Calculated properties

orthorhombic AlN3ScY in Cmmm, #65 by GGA-PBE (remark: doubtful: the gap is so narrow that the bands may be inverted) -> hole effective mass (harmonic mean over directions) 0.366 mₑ
monoclinic GaIn3N6Sc2 in Cm, #8, (001) plane strained biaxially by +1.2% by LDA (remark: doubtful) -> hole effective mass (harmonic mean over directions) 0.732 mₑ
orthorhombic GeO4PbSr in P212121, #19, (010) plane strained biaxially by +1.5% by GGA-PBE (remark: doubtful) -> hole effective mass (harmonic mean over directions) 2.005 mₑ
monoclinic ordered Sc0.625Al0.375N in Pm, #6 by LDA (VWN) -> hole effective mass (harmonic mean over directions) 0.428 mₑ